Simulation summary

Formula & Case & Functional & Remark & Result \\
\hline
hydroxylated ($\bar{1}$11)-oriented monoclinic HfO$_{2}$ surface with 2.3 × 10¹⁴ terminal and 2.3 × 10¹⁴ bridging OH per cm² & band of the bend of OH bonded to two Hf (the 4th highest in wavenumber of 5 such; one mode per cell) at the reacting site before the step O-H* + RuCp2 → O-Ru(C5H5)* + CpH, computational cell 1.3 nm² in area & PBEsol & not checked against measurements; rough, from few k-points & integrated IR absorption intensity per cell, summed over both in-plane polarisations 62 km/mol \\
the aqueous cleavage of the Ge-Ge bond of Ge(GeH3)(OH)2-GeH3 (a cluster model of germanium) by F⁻ & 4 further explicit waters, etchant at 1 mol/L, associative path & LC-ωPBE-D3(BJ)/SMD//B3LYP-D4 & this method missed its lab check; ωB97M-V's barriers for Ge and SiGe are far above those from measured etch rates & Gibbs free energy barrier at 25 °C (largest rise from the reactants or any preceding minimum) 125.2 kJ/mol; base-10 logarithm of the per-bond Eyring rate in s⁻¹ at 25 °C and an etchant concentration of 1 mol L⁻¹ -9.1 \\